First-principles data

Pt (space group Fm-3m), Ar_Pt at the 60° 1/2⟨110⟩ dislocation, Burgers vector b = 1/2⟨110⟩, ξ = ⟨110⟩, glide on (111), linear defect density of 1 per 8.3 Å | GGA-PBEsol | Ar nearest-neighbour distance at the dislocation core: 2.81 Å | Loewdin partial charge of the argon atom at the dislocation core: 0.14 e | distance of the lowest-energy site from the dislocation core centre: 2.4 Å | percentage excess in Voronoi volume at its preferred site in the pristine core: -1.8 %